First-principles data

Q: What does HSE06 give for CdI2-type magnesium dichloride?
A: The theoretical direct gap E$_g$,dir is 6.887 eV.
When MgCl2 (R-3m) is measured, the band gap is 9.2 eV.